Calculated properties

Crystal; Space group; Case; Method; Computed smallest direct gap [eV]; observed
ordered Si0.5Ge0.25Sn0.25; R3m, No. 160; -; DFT-HSE06; 0.668; -
MgO; Fm-3m; (110) surface, 11.9 Å film; HSEsol; 3.541; bulk MgO (Fm-3m): band gap = 7.6 eV